DFT results

[r²SCAN] Ga2AlN3 (P3m1), +3% biaxial strain in the (0001) plane: hole effective mass (harmonic mean over directions) = 0.491 m0, E_strained − E_unstrained = 27.87 meV per atom, direction-averaged in-plane stress σip (positive for tension) = 12.96 GPa
[LDA] AlB2N3 (#119), (100) biaxial strain, ε = -0.5% (remark: doubtful): hole effective mass (harmonic mean over directions) = 0.834 m0
[GGA-PBE] zinc-blende BAs, (001) biaxial strain, ε = -1.5%: hole effective mass (harmonic mean over directions) = 0.228 m0, E_strained − E_unstrained = 6.560 meV per atom, direction-averaged in-plane stress σip (positive for tension) = -4.795 GPa
[GFN1-xTB (tight binding)] B2NP (#156): hole effective mass (harmonic mean over directions) = 0.366 m0, G_VRH = 174.3 GPa, VRH Young's modulus = 412.7 GPa, elastic stiffness c11 = 435.3 GPa, elastic stiffness c12 = 85.21 GPa
[GGA-PBE] T2-MgAl2C2 (P-3m1), +1% uniaxial strain along [11-20] (remark: doubtful): hole effective mass (harmonic mean over directions) = 0.616 m0
[LDA] layered LiCoO2 (#166), under an applied pressure of 15 GPa (remark: doubtful): hole effective mass (harmonic mean over directions) = 3.134 m0
[GLLB-SC] PbSb2O6 (P-31m): hole effective mass (harmonic mean over directions) = 0.766 m0
[GGA-PBEsol] ScInAl2N4 (#99) (remark: doubtful): hole effective mass (harmonic mean over directions) = 0.549 m0
[LDA] Ca4TeS3 (#221): hole effective mass (harmonic mean over directions) = 0.372 m0
[GGA-PBE] NaInSe2 (#166): hole effective mass (harmonic mean over directions) = 0.617 m0
[PBEsol+D3(BJ)] zinc-blende InP, under an applied pressure of 2 GPa: hole effective mass (harmonic mean over directions) = 0.148 m0 [expt.: InP (F-43m) at ambient pressure: hole mass = 0.56 m_e (300 K)]
[SCAN] dolomite CaMgC2O6 (#148), under an applied pressure of 3 GPa (remark: doubtful): hole effective mass (harmonic mean over directions) = 4.116 m0